Simulation summary

transition-state theory on ωB97M-V//r2SCAN+rVV10 predicts that the reaction O-H* + RuCp2 → O-Ru(C5H5)* + CpH (RuCp2 = bis(cyclopentadienyl)ruthenium) on amorphous Si2N2O with 1.7 NH2, 3.4 OH and 3.4 NH per nm² (1.18 nm² cell, gas at 10 Pa) (remark: r2SCAN+rVV10 missed its lab check on sticking probabilities; its edge-sharing tetrahedra may be unusually reactive; one patch of a glass that a learned potential made; the product can fall back, so it assumes a further step that takes 1 s; the slab has a lower form) has a log10 of the net rate per site in s⁻¹, ignoring competing reactions (150 °C) of -22.6, a log10 of the net rate per site in s⁻¹, ignoring competing reactions (250 °C) of -17.7, a log10 of the net rate per site in s⁻¹, ignoring competing reactions (350 °C) of -14.7 and a log10 of the net rate per site in s⁻¹, ignoring competing reactions (450 °C) of -12.6.
transition-state theory on HSE06-D3(BJ)//r2SCAN+rVV10 predicts that the reaction Ge-H* + MoCl5 → Ge-MoCl4* + HCl on Si0.5Ge0.5(100) carrying OH on the Si and H on the Ge of each dimer, alternately on either side of the row (1.22 nm² supercell, gas pressure 10 Pa) (remark: r2SCAN+rVV10 missed its lab check on sticking probabilities; a higher saddle may lie on the way; an unconfirmed saddle; its electronic state is in doubt; one random arrangement of the alloy; with estimated vibrations) has a log10 of the net rate per site in s⁻¹, ignoring competing reactions (150 °C) of 4.0, a log10 of the net rate per site in s⁻¹, ignoring competing reactions (250 °C) of 4.1, a log10 of the net rate per site in s⁻¹, ignoring competing reactions (350 °C) of 4.1 and a log10 of the net rate per site in s⁻¹, ignoring competing reactions (450 °C) of 4.1.
transition-state theory on rev-vdW-DF2//r2SCAN+rVV10 predicts that the reaction [C4H9S]* + Y(MeCp)3 → MeCp* + [C4H9S]Y(MeCp)2 (Y(MeCp)3 = tris(methylcyclopentadienyl)yttrium) at a full inhibitor layer of butanethiol (bound by BuSH → C4H9S* + ½ H2; 5.6 per nm²), less one molecule per cell, on bare TiN(100) slab (1.78 nm² supercell, gas pressure 10 Pa) (remark: not checked against measurements; from a constrained structure, not a true saddle; its electronic state is in doubt; the final products' energy is unknown; the reference layer relaxed to a lower form; with estimated vibrations) has a log10 of the net rate per site in s⁻¹, ignoring competing reactions (150 °C) of -51.2, a log10 of the net rate per site in s⁻¹, ignoring competing reactions (250 °C) of -41.9 and a log10 of the net rate per site in s⁻¹, ignoring competing reactions (350 °C) of -35.5.
transition-state theory on optB88-vdW//r2SCAN+rVV10 gives the reaction [C4H9S]* + HfCp2Me2 → Me* + [C4H9S]Hf(C5H5)2Me (HfCp2Me2 = bis(cyclopentadienyl)dimethylhafnium) at a full inhibitor layer of butanethiol (bound by BuSH → C4H9S* + ½ H2; 6.1 per nm²), less one molecule per cell, on bare W(110) (1.48 nm² cell, gas at 10 Pa) (remark: not checked against measurements; from a constrained structure, not a true saddle; the final products' energy is unknown; the reference layer relaxed to a lower form; with estimated vibrations) a log10 of the net rate per site in s⁻¹, ignoring competing reactions (150 °C) of -54.4, a log10 of the net rate per site in s⁻¹, ignoring competing reactions (250 °C) of -44.8 and a log10 of the net rate per site in s⁻¹, ignoring competing reactions (350 °C) of -38.2.
transition-state theory on r2SCAN+rVV10 gives the reaction O-[C3H9Si]* + Ru(EtCp)2 → O-Ru(EtCp)* + [C3H9Si]EtCp (Ru(EtCp)2 = bis(ethylcyclopentadienyl)ruthenium) at a full inhibitor layer of (dimethylamino)trimethylsilane (bound by SiMe3(NMe2) + H* → SiC3H9* + C2H7N; 3.1 per nm²) on OH-covered m-HfO2(-111) (terminal hydroxyls: 2.3 nm⁻², bridging hydroxyls: 2.3 nm⁻²) (1.31 nm² supercell, gas pressure 10 Pa) (remark: not checked against measurements; crowded by its periodic images; from a constrained structure, not a true saddle; the final products' energy is unknown; with estimated vibrations) a log10 of the net rate per site in s⁻¹, ignoring competing reactions (150 °C) of -64.8, a log10 of the net rate per site in s⁻¹, ignoring competing reactions (250 °C) of -52.7 and a log10 of the net rate per site in s⁻¹, ignoring competing reactions (350 °C) of -44.4.
transition-state theory on optB88-vdW//r2SCAN+rVV10 gives the reaction HfCp(NMe2)3 → Hf(C5H5)(NMe2)2* + NMe2* (HfCp(NMe2)3 = (cyclopentadienyl)tris(dimethylamido)hafnium) at a full inhibitor layer of octylphosphonic acid (bound by OctPO3H2 → PC8H18O3* + ½ H2; 5.4 per nm²) on bare Cu(111) (1.48 nm² cell, gas at 10 Pa) (remark: not checked against measurements; a structure isn't fully relaxed; a surface atom is drawn up, over an unknown barrier; from a constrained structure, not a true saddle; its electronic state is in doubt; the final products' energy is unknown; with estimated vibrations) a log10 of the net rate per site in s⁻¹, ignoring competing reactions (150 °C) of -43.9, a log10 of the net rate per site in s⁻¹, ignoring competing reactions (250 °C) of -36.6 and a log10 of the net rate per site in s⁻¹, ignoring competing reactions (350 °C) of -31.6.
transition-state theory on r2SCAN+rVV10 gives the reaction O-H* + Hf(NEtMe)4 → O-Hf(NEtMe)3* + HNEtMe (Hf(NEtMe)4 = tetrakis(ethylmethylamido)hafnium) on amorphous InGaZnO4 with 6.9 OH per nm² (2.33 nm² cell, gas at 10 Pa) (remark: this method missed its lab check on sticking probabilities; includes a rearrangement of the surface; one patch of a glass that a learned potential made; other bonds change too; the adsorbed molecule has a nearly broken bond; the slab has a lower form) a log10 of the net rate per site in s⁻¹, ignoring competing reactions (150 °C) of 4.1, a log10 of the net rate per site in s⁻¹, ignoring competing reactions (250 °C) of 4.1, a log10 of the net rate per site in s⁻¹, ignoring competing reactions (350 °C) of 4.0 and a log10 of the net rate per site in s⁻¹, ignoring competing reactions (450 °C) of 4.0.
transition-state theory on optB88-vdW//r2SCAN+rVV10 gives the reaction O-H* + Ru(cymene)(chd) → O-Ru(chd)(cymene·H)* (Ru(cymene)(chd) = (1,3-cyclohexadiene)(p-cymene)ruthenium) on native cobalt oxide, modelled as wurtzite CoO(0001) with 5.7 bridging OH/nm² (1.40 nm² supercell, gas pressure 10 Pa) (remark: r2SCAN+rVV10 missed its lab check on sticking probabilities; a lower path may exist; the product can fall back, so it assumes a further step that takes 1 s; this method nearly closes the oxide's gap; with estimated vibrations) a log10 of the net rate per site in s⁻¹, ignoring competing reactions (150 °C) of -11.0, a log10 of the net rate per site in s⁻¹, ignoring competing reactions (250 °C) of -11.7, a log10 of the net rate per site in s⁻¹, ignoring competing reactions (350 °C) of -12.4 and a log10 of the net rate per site in s⁻¹, ignoring competing reactions (450 °C) of -12.9.